Computed values

Compound, Space group, Theory, Result
MnTa2(P2O7)3, P21/c, hybrid DFT (HSE06), maximum absolute local magnetic moment on Mn (atomic-sphere integration) 4.26 μ_B
C20H16Br2CuN8S2, P-1, hybrid DFT (HSE06), maximum absolute local magnetic moment on Cu (atomic-sphere integration) 0.63 μ_B
CoCl2·4H2O, #14, hybrid DFT (HSE06), maximum absolute local magnetic moment on Co (atomic-sphere integration) 2.63 μ_B
Fe2BaF7, #14, hybrid DFT (HSE06), maximum absolute local magnetic moment on Fe (atomic-sphere integration) 4.08 μ_B; maximum absolute local magnetic moment on F (atomic-sphere integration) 0.10 μ_B
PaCo2CsO6, #63, hybrid DFT (HSE06), maximum absolute local magnetic moment on Co (atomic-sphere integration) 2.84 μ_B; maximum absolute local magnetic moment on O (atomic-sphere integration) 0.23 μ_B
TaInMn2O6, #146, hybrid DFT (HSE06), maximum absolute local magnetic moment on Mn (atomic-sphere integration) 4.22 μ_B
Ca3YTi4O12, Pm, hybrid DFT (HSE06), maximum absolute local magnetic moment on Ti (atomic-sphere integration) 0.19 μ_B
Fe4YbBaO7, #4, hybrid DFT (HSE06), maximum absolute local magnetic moment on Fe (atomic-sphere integration) 3.75 μ_B; maximum absolute local magnetic moment on Yb (atomic-sphere integration) 0.98 μ_B; maximum absolute local magnetic moment on O (atomic-sphere integration) 0.19 μ_B
CoMgLi2Cl6, #146, hybrid DFT (HSE06), maximum absolute local magnetic moment on Co (atomic-sphere integration) 2.70 μ_B
RbNiAsF6, P3, hybrid DFT (HSE06), maximum absolute local magnetic moment on Ni (atomic-sphere integration) 1.73 μ_B
potassium hexafluororhodate(IV), #164, hybrid DFT (HSE06), maximum absolute local magnetic moment on Rh (atomic-sphere integration) 0.63 μ_B
Sr2CuP2O8, #12, hybrid DFT (HSE06), maximum absolute local magnetic moment on Cu (atomic-sphere integration) 0.76 μ_B
MnZn2O4, #95, hybrid DFT (HSE06), maximum absolute local magnetic moment on Mn (atomic-sphere integration) 2.65 μ_B
VGa2Cl8, #15, hybrid DFT (HSE06), maximum absolute local magnetic moment on V (atomic-sphere integration) 2.50 μ_B
Ni2CoFe3(PO4)6, R3, hybrid DFT (HSE06), maximum absolute local magnetic moment on Fe (atomic-sphere integration) 3.95 μ_B; maximum absolute local magnetic moment on Co (atomic-sphere integration) 3.09 μ_B; maximum absolute local magnetic moment on Ni (atomic-sphere integration) 1.76 μ_B
CeEuCr2O6, Imm2, hybrid DFT (HSE06), maximum absolute local magnetic moment on Eu (atomic-sphere integration) 5.97 μ_B; maximum absolute local magnetic moment on Cr (atomic-sphere integration) 2.39 μ_B; maximum absolute local magnetic moment on Ce (atomic-sphere integration) 0.89 μ_B
CrMgNa2F7, #74, hybrid DFT (HSE06), maximum absolute local magnetic moment on Cr (atomic-sphere integration) 2.43 μ_B
CoCa5O6, #12, hybrid DFT (HSE06), maximum absolute local magnetic moment on Co (atomic-sphere integration) 2.69 μ_B
WRaF6, #12, hybrid DFT (HSE06), maximum absolute local magnetic moment on W (atomic-sphere integration) 0.92 μ_B
K2HgF5, C2/c, hybrid DFT (HSE06), maximum absolute local magnetic moment on Hg (atomic-sphere integration) 0.36 μ_B; maximum absolute local magnetic moment on F (atomic-sphere integration) 0.17 μ_B
MgV3O13P3, #11, hybrid DFT (HSE06), maximum absolute local magnetic moment on V (atomic-sphere integration) 1.58 μ_B
GdNiSO7H3, #62, hybrid DFT (HSE06), maximum absolute local magnetic moment on Gd (atomic-sphere integration) 6.89 μ_B; maximum absolute local magnetic moment on Ni (atomic-sphere integration) 1.72 μ_B
Na4SbO5, #79, hybrid DFT (HSE06), maximum absolute local magnetic moment on O (atomic-sphere integration) 0.24 μ_B
NbV5(PO4)6, P1, hybrid DFT (HSE06), maximum absolute local magnetic moment on V (atomic-sphere integration) 2.32 μ_B
ScV(PO4)2, C2/m, hybrid DFT (HSE06), maximum absolute local magnetic moment on V (atomic-sphere integration) 1.53 μ_B
NbFeMg30O32, #123, hybrid DFT (HSE06), maximum absolute local magnetic moment on Fe (atomic-sphere integration) 3.46 μ_B; maximum absolute local magnetic moment on Nb (atomic-sphere integration) 1.44 μ_B
BaFe2Nb2P6O24, #14, hybrid DFT (HSE06), maximum absolute local magnetic moment on Fe (atomic-sphere integration) 4.10 μ_B
IrAgNaF6, #163, hybrid DFT (HSE06), maximum absolute local magnetic moment on Ir (atomic-sphere integration) 0.54 μ_B
FeMn3RbO8, #8, hybrid DFT (HSE06), maximum absolute local magnetic moment on Fe (atomic-sphere integration) 3.98 μ_B; maximum absolute local magnetic moment on Mn (atomic-sphere integration) 2.63 μ_B; maximum absolute local magnetic moment on O (atomic-sphere integration) 0.23 μ_B
ReTl2O2F4, #12, hybrid DFT (HSE06), maximum absolute local magnetic moment on Re (atomic-sphere integration) 0.45 μ_B
CoMnP2O8, #11, hybrid DFT (HSE06), maximum absolute local magnetic moment on Mn (atomic-sphere integration) 3.27 μ_B; maximum absolute local magnetic moment on Co (atomic-sphere integration) 3.11 μ_B
IrVO5, C2/c, hybrid DFT (HSE06), maximum absolute local magnetic moment on Ir (atomic-sphere integration) 0.61 μ_B